Calculated properties

the Ti-Ni-Cu-Al compound TiNiCu4Al2 [#47] (+2% biaxial strain in the (010) plane, other dimensions held) was studied in HSE06 hybrid DFT, where its calculated band gap equals 0.00 eV. W2Pt2S6TeSe [#8] was studied in HSEsol, where its calculated band gap equals 0.00 eV. Within PBEsol+SOC, cubic Laves phase EuRh2 (-3.6% biaxial strain in the (001) plane) is found to have a calculated band gap of 0.00 eV. MgZnS2 [P1] (P1 order) was studied in HSE06 hybrid DFT, where its calculated band gap equals 3.77 eV.